DFT results

r²SCAN + Landauer transport run on interstitial N impurity at the asymmetric Σ75 grain boundary (3 -4 0)/(2 -11 10) of bcc Mo, misorientation angle 52.2°, site no. 2 of 147 in order of increasing energy from a machine-learning potential, 0.67 solutes per nm² (remark: this method missed its lab check on pure metals' clean boundaries) finished: RA_doped − RA_clean = 0.024 fΩ m², resistance-area product = 0.968 fΩ m², mean reflection coefficient for electrons arriving from the (3 -4 0) grain = 53.6 %, mean reflection coefficient for electrons arriving from the (2 -11 10) grain = 52.9 %, area-normalised Landauer conductance, G/A = 0.5502 ×10¹⁵ S/m²
r²SCAN + Landauer transport run on L12 Al3Sc Σ5 (210)[001] symmetric tilt boundary with Ti replacing Al, solute coverage of 2.68 nm⁻² (remark: this method missed its lab check on pure metals' clean boundaries; what a magnetic solute adds depends strongly on the functional; the functionals differ on the solute's moment; may not be converged) finished: RA_doped − RA_clean = 0.78 fΩ m², resistance-area product = 2.31 fΩ m², average reflection probability R = 57.1 %, area-normalised Landauer conductance, G/A = 0.2470 ×10¹⁵ S/m²
PBEsol + Landauer transport run on C segregated to the Σ11 (113)[1-10] symmetric tilt GB in face-centred cubic Cu, interstitial, 3.14 solute atoms/nm² (remark: the same calculation in r2SCAN missed its lab check on pure metals' clean boundaries) finished: RA_doped − RA_clean = 0.373 fΩ m², resistance-area product = 0.438 fΩ m², average reflection probability R = 33.2 %, area-normalised Landauer conductance, G/A = 0.7580 ×10¹⁵ S/m²
LAK + Landauer transport run on θ-CuAl2 (101)[010] symmetric tilt grain boundary with Ni replacing Cu, solute coverage of 1.08 nm⁻² (remark: the same calculation in r2SCAN missed its lab check on pure metals' clean boundaries; a lower structure of the clean boundary exists; may not be converged) finished: RA_doped − RA_clean = 0.023 fΩ m², resistance-area product = 0.700 fΩ m², average reflection probability R = 40.1 %, area-normalised Landauer conductance, G/A = 0.5731 ×10¹⁵ S/m²
r²SCAN + Landauer transport run on P impurity at the hcp Ru (10-12)[1-210] symmetric tilt GB, occupying Ru lattice sites, 2.92 solutes per nm² (remark: this method missed its lab check on pure metals' clean boundaries; may not be converged) finished: RA_doped − RA_clean = 0.006 fΩ m², resistance-area product = 0.550 fΩ m², average reflection probability R = 48.9 %, area-normalised Landauer conductance, G/A = 0.8887 ×10¹⁵ S/m²
PBEsol + Landauer transport run on Cu at the Σ3 (111)[1-10] symmetric tilt grain boundary (coherent twin) in fcc Ir, substituting for Ir, 3.12 solute atoms per nm² (remark: the same calculation in r2SCAN missed its lab check on pure metals' clean boundaries; may not be converged) finished: RA_doped − RA_clean = 0.212 fΩ m², resistance-area product = 0.308 fΩ m², average reflection probability R = 37.1 %, area-normalised Landauer conductance, G/A = 1.203 ×10¹⁵ S/m²
r²SCAN + Landauer transport run on P at the Σ7 (321) symmetric tilt boundary with a [-111] tilt axis in bcc tungsten, interstitial, 2.66 solute atoms/nm² (remark: this method missed its lab check on pure metals' clean boundaries; may not be converged) finished: RA_doped − RA_clean = 0.58 fΩ m², resistance-area product = 1.76 fΩ m², average reflection probability R = 59.3 %, area-normalised Landauer conductance, G/A = 0.3375 ×10¹⁵ S/m²
PBEsol + Landauer transport run on Mo substituting for Si at the (110) twin boundary in MnP-type NiSi, 1.47 solute atoms per nm² (remark: the same calculation in r2SCAN missed its lab check on pure metals' clean boundaries; may not be converged) finished: RA_doped − RA_clean = 0.49 fΩ m², resistance-area product = 1.64 fΩ m², average reflection probability R = 50.3 %, area-normalised Landauer conductance, G/A = 0.3070 ×10¹⁵ S/m²
PBEsol + Landauer transport run on interstitially C-doped asymmetric Σ75 52.2° (3 -4 0)/(2 -11 10) GB of CsCl-type RuAl, site no. 2 of 125 in order of increasing energy from a machine-learning potential, 0.75 solutes per nm² (remark: the same calculation in r2SCAN missed its lab check on pure metals' clean boundaries) finished: RA_doped − RA_clean = 0.106 fΩ m², resistance-area product = 1.39 fΩ m², mean reflection coefficient for electrons arriving from the (3 -4 0) grain = 65.3 %, mean reflection coefficient for electrons arriving from the (2 -11 10) grain = 65.5 %, area-normalised Landauer conductance, G/A = 0.4721 ×10¹⁵ S/m²
LDA + Landauer transport run on NiAl (CsCl structure) Σ3 (112)[1-10] STGB containing Co substituted for Al, solute coverage of 2.49 nm⁻² (remark: the same calculation in r2SCAN missed its lab check on pure metals' clean boundaries; the functionals differ widely on the added resistance; what a magnetic solute adds depends strongly on the functional; may not be converged) finished: RA_doped − RA_clean = 0.181 fΩ m², resistance-area product = 0.454 fΩ m², average reflection probability R = 32.3 %, area-normalised Landauer conductance, G/A = 0.7115 ×10¹⁵ S/m²
PBEsol + Landauer transport run on nitrogen at a Σ7 (321)[-111] symmetrical tilt grain boundary in face-centered cubic rhodium, interstitial, 3.7 solute atoms/nm² (remark: the same calculation in r2SCAN missed its lab check on pure metals' clean boundaries; may not be converged) finished: RA_doped − RA_clean = 0.013 fΩ m², resistance-area product = 0.520 fΩ m², average reflection probability R = 54.4 %, area-normalised Landauer conductance, G/A = 1.046 ×10¹⁵ S/m²
PBEsol + Landauer transport run on B substituting for Si at the (131) twin boundary in C54 TiSi2, 2.74 solutes/nm², a < b < c setting (remark: the same calculation in r2SCAN missed its lab check on pure metals' clean boundaries; may not be converged) finished: RA_doped − RA_clean = -0.020 fΩ m², resistance-area product = 1.90 fΩ m², average reflection probability R = 54.2 %, area-normalised Landauer conductance, G/A = 0.2850 ×10¹⁵ S/m²
LAK + Landauer transport run on interstitial O at the Σ11 (113)[1-10] symmetric tilt grain boundary in fluorite CoSi2, solute coverage of 1.07 nm⁻² (remark: the same calculation in r2SCAN missed its lab check on pure metals' clean boundaries; may not be converged) finished: RA_doped − RA_clean = 0.18 fΩ m², resistance-area product = 2.24 fΩ m², average reflection probability R = 64.0 %, area-normalised Landauer conductance, G/A = 0.2857 ×10¹⁵ S/m²